First-principles data

Crystal & Space group & Method & Incompressibility [GPa] \\
\hline
GeWO$_{4}$ & Cc, #9 & r2SCAN meta-GGA & 73 \\